{"compound": "ScRuSn2", "space_group": "Pnma", "method": "r²SCAN", "V/N [Å³/atom]": 20.4}
{"compound": "CoTe2", "space_group": "Pbca", "method": "r2SCAN+rVV10", "magnetization M [μB/atom]": 0.33}
{"compound": "HfTcSb", "space_group": "F-43m", "system": "(111) surface", "method": "r²SCAN", "surface formation energy [J m⁻²]": 1.21}
{"compound": "Cu2HgSn2O4", "space_group": "Pmn21", "method": "r2SCAN+rVV10", "magnetization M [μB/atom]": 0.00}
{"compound": "phosphorus pentoxide (P2O5)", "space_group": "C2/m", "method": "r2SCAN+rVV10", "B0 [GPa]": 38, "measured": "P2O5 (amorphous): bulk modulus 24.8 GPa (293 K)"}
{"compound": "B6C2F12", "space_group": "R-3", "method": "HSE06", "theoretical band gap Eg [eV]": 8.32}
{"compound": "Fe6Co2Al", "space_group": "R-3", "method": "r²SCAN", "B0 [GPa]": 180}
{"compound": "Sr15Ni5O24", "space_group": "Pmmm", "method": "r²SCAN", "modulus of elasticity in shear [GPa]": 66, "modulus of elasticity in tension [GPa]": 166}
{"compound": "K3InAs2", "space_group": "Ibam", "system": "start: HSE06", "method": "derived from G₀W₀@HSE06", "G0W0 correction to the HSE06 band gap [eV]": 0.42}
{"compound": "CaSn2O4", "space_group": "Imma", "method": "r²SCAN", "V/N [Å³/atom]": 15.4}
{"compound": "Ni2IrO5", "space_group": "C2/c", "method": "r2SCAN+U", "site magnetic moment (max.) [Bohr magnetons]": 1.38, "μ_0M_s [T]": 0.34, "Fermi-level spin polarization magnitude [%]": 50, "energy of the lowest non-ferromagnetic order relative to the ferromagnetic state [meV per magnetic atom]": 19}
{"compound": "(11-21)-oriented TaFe6P4 surface", "space_group": "P-6m2", "method": "r²SCAN", "surface formation energy [J m⁻²]": 1.60}
{"compound": "AgInGe2As4", "space_group": "I-4", "method": "r2SCAN+rVV10", "magnetization M [μB/atom]": 0.00}
{"compound": "Ag4ZnS3", "space_group": "P1", "method": "r2SCAN+rVV10", "theoretical density [g/cm3]": 6.29, "E_hull (compound itself excluded from the hull) [meV atom⁻¹]": 34, "atomisation energy per atom [eV per atom]": 3.24}
{"compound": "NaMgAlIrO6", "space_group": "R3", "method": "r2SCAN+rVV10", "ΔEf [eV per atom]": -1.99}
{"compound": "LiZrON", "space_group": "Cmcm", "method": "HSE06", "theoretical band gap Eg [eV]": 3.12}